CaIn2GeCl6 in R3, rhombohedral was studied in hybrid DFT (HSE06), where its enthalpy of formation equals -1.31 eV/atom.

Ca6SnSiO2 in P4/mmm, tetragonal was studied in SevenNet-l3i5 (machine-learned potential), where its minimum optical phonon frequency ω_min at the Γ point (imaginary modes negative) equals 54.42 cm^-1.

Within MACE-MPA-0 (machine-learned potential), CoNi2Cu3Sn6 in P3m1, trigonal is found to have an arithmetic mean of the Voigt and Reuss shear moduli of 35.17 GPa, a Young's modulus (Voigt–Reuss–Hill average) of 93.32 GPa, an elastic stiffness c11 of 128.1 GPa, an elastic stiffness c12 of 80.94 GPa, an elastic stiffness c13 of 60.96 GPa and an elastic stiffness c33 of 146.1 GPa.

VPtTe4 in P2/m, monoclinic (on the lattice of TaPtTe4) was studied in rev-vdW-DF2, where its electronic density of states near the Fermi level (within about 0.2 eV) equals 0.603 states/eV per atom, its DOS spin polarization near E_F equals 48.49 % and its maximum atom-resolved spin moment equals 1.585 μB.

AuCl3 in P21/c (+1.5% biaxial strain in the (001) plane) was studied in rev-vdW-DF2, where its median optical transition energy equals 3.857 eV, its strain energy equals 0.233 meV/atom and its average in-plane stress (tensile positive) equals 0.202 GPa.

Within mBJ, ScGa3Al3N7 in Cm, monoclinic (-4.5% uniaxial strain along [010]) is found to have a theoretical bandgap energy of 3.68 eV.

Ti2CrRu in Fm-3m, cubic was studied in SevenNet-l3i5 (machine-learned potential), where its minimum optical phonon frequency ω_min at the Γ point (imaginary modes negative) equals 122.0 cm^-1.

Within DFT (LDA), NaCu2VS4 in P-42m (on the lattice of NaCu2VSe4) is found to have an electron effective mass of 2.60 m_0.

Hf3Zr3PtSb2 in P-62m was studied in PET-OMat-S (machine-learned potential), where its bulk modulus equals 118 GPa.

Within vdW-DF-cx, brookite TiO2 in Pbca is found to have a theoretical bandgap energy of 2.24 eV. In experiments on it, the band gap is 3.2 eV (brookite).

Within PBEsol+DMFT, La2Co2NiPt in Pmma, orthorhombic (Pmma order with 100% unlike pairs) is found to have a largest long-lived d-shell local moment in the paramagnetic state of 0.616 μB, an instantaneous d-shell moment (maximum over sites) of 1.557 μB and a quasiparticle mass enhancement of 1.985.

CsSbN2 in Fd-3m was studied in PBEsol+D3, where its enthalpy of formation equals 0.25 eV/atom.

La2Mo4O15 in P21/c, monoclinic (+1% biaxial strain in the (001) plane) was studied in DFT (r2SCAN), where its theoretical minimum vertical band gap equals 3.705 eV.

Mn2ZrCSi in Cmcm, orthorhombic (spins ferromagnetic) was studied in DFT-PBEsol, where its volume per atom equals 12.2 Å3/atom.

C2H6Cl5SeTa in Cmc21, orthorhombic (at 2 GPa) was studied in SevenNet-0+D3(BJ) (machine-learned potential), where its volume per atom equals 15.2 Å3/atom.

Within PET-OMAD-S (machine-learned potential), ZnInGeN3 in Cc is found to have an arithmetic mean of the Voigt and Reuss shear moduli of 74.60 GPa, a Young's modulus (Voigt–Reuss–Hill average) of 193.0 GPa, a polycrystalline Poisson's ratio ν (Hill average) of 0.293, a v_L (polycrystal) of 6.280 km s⁻¹, a transverse elastic wave velocity in the polycrystal of 3.396 km s⁻¹ and a Debye temperature (elastic) of 484.7 K.

Sn3SiC in Ima2 (at 2 GPa) was studied in DFT (r2SCAN), where its cell length a equals 2.926 Å, its b-axis length equals 5.652 Å, its unit-cell parameter c equals 24.30 Å, its calculated density equals 6.549 g/cc, its avg. NN distance r_NN equals 2.317 Å and its smallest first-neighbour distance of carbon equals 1.667 Å.

Within BLYP, CaCuBi in P63mc (remark: doubtful: it includes the strain energy of another functional's geometry) is found to have an enthalpy of formation of -0.49 eV/atom.

Within DFT-PBEsol, HfZrMo4O16 in C2/m, monoclinic (+3% uniaxial strain along [100]) is found to have a cell length a of 15.12 Å, a b-axis length of 5.932 Å, a unit-cell parameter c of 9.905 Å, a calculated density of 4.115 g/cc, an avg. NN distance r_NN of 1.787 Å and a smallest first-neighbour distance of zirconium of 2.069 Å.

Within vdW-DF, MgZr2ScRu2 in I4mm, tetragonal (remark: doubtful: it includes the strain energy of another functional's geometry) is found to have an enthalpy of formation of -0.45 eV/atom.

Ru3RhAl4 in Cmmm, orthorhombic was studied in WC (remark: doubtful: it includes the strain energy of another functional's geometry), where its enthalpy of formation equals -0.75 eV/atom.

Within DFT (LDA), CoRu2Ni in P4/mmm, tetragonal is found to have an electronic density of states near the Fermi level (within about 0.2 eV) of 1.453 states/eV per atom, an average Fermi velocity of 3.079 10⁵ m/s, a DOS spin polarization near E_F of -4.23 % and a maximum atom-resolved spin moment of 0.622 μB.

Within DFT (r2SCAN), atokite (Pd3Sn) (-3% biaxial strain in the (001) plane, other dimensions held) is found to have an avg. NN distance r_NN of 2.745 Å, a smallest first-neighbour distance of tin of 2.745 Å and a largest Sn–ligand distance in the first coordination shell of 2.788 Å.

Within DFT-PBEsol, Cr5NiTe8 in P2/m, monoclinic (-1% biaxial strain in the (001) plane) is found to have a volume per atom of 21.8 Å3/atom.